Simulation summary

| Crystal | Symmetry | Theory | Result |
|---|---|---|---|
| Mg<sub>2</sub>Ag<sub>7</sub>InSb<sub>2</sub> | #65 | r2SCAN | principal component of the electric field gradient at the magnesium site 0.46 ×10²¹ V/m²; η of the EFG at Mg 0.45; absolute value of the nuclear quadrupole coupling constant of magnesium 2.20 MHz; highest nuclear quadrupole resonance frequency of magnesium 0.637 MHz; principal component of the electric field gradient at the indium site -1.85 ×10²¹ V/m²; η of the EFG at In 0.71 |
| Tl<sub>3</sub>OsF<sub>8</sub> | #186 | r2SCAN | Os-site μ<sub>spin</sub> magnitude (incl. SOC) 1.33 μB |